Q: What does DFT-LDA give for HfRuBr6 [P-31m]?
A: The mean atomic volume is 26.4 A^3/atom.

Q: What does r2SCAN+SOC give for Al7Ba2Ge [P-4m2, tetragonal]?
A: The mean atomic volume is 23.6 A^3/atom.

Task: estimate the r2SCAN meta-GGA result for ordered GaP0.25Sb0.75 [P3m1, trigonal].
Answer: mean atomic volume 26.6 A^3/atom

Q: What does GGA-PBEsol give for Cr6O [P-31m]?
A: The mean atomic volume is 10.6 A^3/atom.

Task: estimate the GGA-PBEsol result for NaAlS2 [I-4m2].
Answer: mean atomic volume 20.0 A^3/atom

Task: estimate the SevenNet-0 (machine-learned potential) result for CaCl3Li [R3c, rhombohedral].
Answer: mean atomic volume 24.1 A^3/atom

Q: What does r2SCAN meta-GGA give for Be2BiLi2P [P4mm, tetragonal]?
A: The mean atomic volume is 16.1 A^3/atom.

Task: estimate the MS-PBEl result for PdPtTe2 [Pmmm, orthorhombic].
Answer: mean atomic volume 26.6 A^3/atom